First-principles data

| formula | space group | method | remark | result | expt. |
|---|---|---|---|---|---|
| Ge/Si$_{0.375}$Ge$_{0.53125}$Sn$_{0.09375}$ on Ge(001) | - | HSE06 + spin-orbit coupling | - | ΔE$_{c}$ (Si$_{0.375}$Ge$_{0.53125}$Sn$_{0.09375}$ relative to Ge) -0.0720 eV; ΔE$_{v}$ (Ge relative to Si$_{0.375}$Ge$_{0.53125}$Sn$_{0.09375}$) 0.139 eV; theoretical bandgap of Ge 0.716 eV; theoretical bandgap of Si$_{0.375}$Ge$_{0.53125}$Sn$_{0.09375}$ 0.783 eV | - |
| LaOI/Mo$_{x}$W$_{1-x}$S$_{2}$ (x = 0.5) van der Waals heterostructure | - | HSE06 with r2SCAN's spin-orbit shift | - | theoretical bandgap of Mo$_{0.5}$W$_{0.5}$S$_{2}$ 2.05 eV; theoretical bandgap of LaOI 4.50 eV | - |
| LaZn(110) [Pm$\bar{3}$m]/AgInTe$_{2}$(110) [I$\bar{4}$2d] interface | - | r2SCAN+rVV10 with HSE06 band edges | this method failed a lab check: a barrier's change between two metals on one substrate | Schottky barrier to the conduction band -0.146 eV; Schottky barrier to the valence band 0.943 eV | - |
| FePt(100) [P4/mmm]/YNiBi(110) [F$\bar{4}$3m] stack | - | r2SCAN+rVV10 | this method failed a lab check: work of separation | work of separation per unit area 3.33 J m-2 | - |
| CdF$_{2}$(111) [Fm$\bar{3}$m] on CaF$_{2}$(111) [Fm$\bar{3}$m] | - | r2SCAN+rVV10 with HSE06 band edges | - | ΔE$_{v}$ (CdF$_{2}$ relative to CaF$_{2}$) 0.291 eV; ΔE$_{c}$ (CdF$_{2}$ relative to CaF$_{2}$) -3.98 eV | the interface of CaF2 with CdF2: conduction band offset 2.9 eV (CaF2's edge is the higher, film, on Si(111), XPS) |
| TiW(110) [Fd$\bar{3}$m] [bcc (110)]/BaSrTi$_{2}$O$_{6}$(100) [I4mm] [perovskite (110)] interface | - | r2SCAN+rVV10 with HSE06 band edges | this method failed a lab check: a barrier's change between two metals on one substrate | Schottky barrier to the conduction band 0.0744 eV; Schottky barrier to the valence band 3.23 eV | - |
| silver aluminum ditelluride | I$\bar{4}$2d, tetragonal | HSEsol | - | E$_{f}$ -0.47 eV atom⁻¹ | - |
| Rh(111) [Fm$\bar{3}$m]/BaAgP(11$\bar{2}$0) [P6$_{3}$/mmc] stack, coincidence cell 2 | - | r2SCAN+rVV10 | - | shortest interatomic distance across the interface 2.29 Å; interfacial dipole energy 2.44 eV | - |
| Rb$_{2}$O(111) [Fm$\bar{3}$m]/MoTe$_{2}$(0001) [P6$_{3}$/mmc] stack | - | r2SCAN+rVV10 | - | work of separation per unit area 0.340 J m-2; shortest interatomic distance across the interface 3.59 Å; interfacial dipole energy -2.55 eV | - |
| AuSn(10$\bar{1}$1) [P6$_{3}$/mmc]/Na$_{3}$P(0001) [P6$_{3}$/mmc] stack, coincidence cell 3 | - | r2SCAN+rVV10 | - | shortest interatomic distance across the interface 2.35 Å; interfacial dipole energy 2.38 eV | - |
| ZrC(100) [Fm$\bar{3}$m]/HoN(100) [Fm$\bar{3}$m] stack, coincidence cell 2 | - | r2SCAN+rVV10 | this method failed a lab check: work of separation | work of separation per unit area 0.890 J m-2 | - |
| WSTe on WS2 | - | r2SCAN+rVV10 with HSE06 band edges | this method failed a lab check: barrier for holes | ΔE$_{v}$ (WS$_{2}$ relative to WSTe) -1.17 eV | - |
| 1L WSSe (S side down) supported on As(0001) | - | r2SCAN+rVV10 with HSE06 band edges | this method failed a lab check: a barrier's change between two contacts, against spectra | Schottky barrier to the conduction band 0.352 eV; Schottky barrier to the valence band 1.58 eV | - |
| Bi$_{2}$Ir$_{2}$O$_{7}$(111) [Fd$\bar{3}$m]/Fe(111) [Im$\bar{3}$m] stack | - | r2SCAN+rVV10 | - | work of separation per unit area 2.80 J m-2; shortest interatomic distance across the interface 2.08 Å; contact potential difference 0.248 eV | - |
| Pt(111) [Fm$\bar{3}$m]/ZrH$_{2}$(101) [I4/mmm] stack, coincidence cell 2 | - | r2SCAN+rVV10 | - | work of separation per unit area 3.89 J m-2; shortest interatomic distance across the interface 1.98 Å; contact potential difference 2.05 eV | - |
| V(110) [Im$\bar{3}$m]/Fe$_{3}$Al(110) [Fm$\bar{3}$m] stack | - | r2SCAN+rVV10 | - | work of separation per unit area 5.68 J m-2; shortest interatomic distance across the interface 2.45 Å; contact potential difference 0.360 eV | - |